Computed values

r²SCAN-D4/SMD//B3LYP-D4 gives the aqueous cleavage of the Si-O bond of SiF3-OSiH3 (a cluster model of SiO2) by water (helped by H2PO4⁻) (3 further explicit waters, etchant at 1 mol/L, associative path) (remark: this method missed its lab check; in ωB97M-V/SMD it lies below a neighboring minimum, so is no barrier from that side) a free energy of the second transition state (2 hydrogen transfers) with respect to the isolated reactants at 25 °C of -10.0 kJ mol⁻¹ and a G(TS3, H transfer) − G(isolated reactants) at 25 °C of 3.5 kJ mol⁻¹.